Simulation summary

Formula; System; Functional; Work function [eV]
WMo₂; (001)-cut slab, about 13 Å thick ({110} on the underlying cubic axes), with Ru for the outermost Mo; GGA-PBEsol; 4.73